We ran r2SCAN+rVV10 on RuSb₁₆Si₁₆Te₄₇ [P1] and found that its crystallographic density D_x is 5.61 g/cc, its signed distance to the hull of all other phases (positive above) is 42 meV/atom, its E_coh is 3.19 eV per atom and its total density of states (TDOS) at E_F is 0.16 per eV per atom.
We ran DFT-r2SCAN on MgIn2GeN4 [Pc] and found that its volume is 13.5 Å3/atom.
We ran DFT-r2SCAN on a (001)-oriented surface of NaLaPdO₃ [C2/m] and found that its ionization potential (IP) is 3.69 eV.
When a (001)-oriented surface of Ta₂Si [I4/mcm] (slab: large) is calculated with DFT-r2SCAN, the OH adsorption energy (r2SCAN) is -2.413 eV.
We ran DFT-r2SCAN on a (010)-oriented surface of SrHg₁₂Cd₁₁O₂₄ [C2/m] and found that its surface energy γ is 0.62 J/m².
When Ag at an interstitial site in Bi₄SiSe₇ [P3̄m1] is calculated with the study of a defect (r2SCAN+rVV10, against HSE06's band edges), the defect formation energy for a midgap Fermi level, minimized over the allowed atomic chemical potentials is 0.06 eV and the formation energy of the interstitial with the Fermi level at midgap, referenced to the pure element is 0.06 eV.
When LiHf₃As₄ [Pm3̄m] is calculated with DFT-r2SCAN, the theoretical band-gap energy is 0.00 eV.
When Co₂NbSe₂ [Pnma] is calculated with r2SCAN+rVV10, the magnetic moment per atom is 0.00 Bohr magnetons per atom.